Crystal; Space group; Theory; ΔE_f [eV atom⁻¹]
In6P5Sb; P3m1, no. 156; PET-OMat-S (machine-learned potential); -0.18